We ran PBEsol on HfO₄Sn [P2/c, #13] and found that its average Sn-site bond length (6 nearest neighbors) is 2.076 Å. When SnTaSe2Te2 [Cm] is calculated with PBE+D3(BJ), the average Sn-site bond length (6 nearest neighbors) is 2.884 Å. When F₂N₂SnV [Pm, #6] is calculated with PBEsol, the average Sn-site bond length (6 nearest neighbors) is 2.139 Å. When SeSn₃Te₂ [C2/m, #12] is calculated with r2SCAN, the average Sn-site bond length (6 nearest neighbors) is 3.129 Å. We ran PBEsol on Sn4SeSTe2 [P2/m] and found that its average Sn-site bond length (6 nearest neighbors) is 3.035 Å. We ran PBE+D3(BJ) on PtSe₄Sn [P2/m, #10] and found that its average Sn-site bond length (6 nearest neighbors) is 2.719 Å. We ran PBE on HfO₈Sn₃ [C2/m, #12] and found that its average Sn-site bond length (6 nearest neighbors) is 2.095 Å. We ran r²SCAN+rVV10 on TaSnTe4 [P2/m] and found that its average Sn-site bond length (6 nearest neighbors) is 2.992 Å. We ran PBEsol on O₉Pb₃SnTi₂ [Pm, #6] and found that its average Sn-site bond length (6 nearest neighbors) is 2.054 Å. We ran PBE on GeHfO₈Sn₂ [Cm, #8] and found that its average Sn-site bond length (6 nearest neighbors) is 2.075 Å.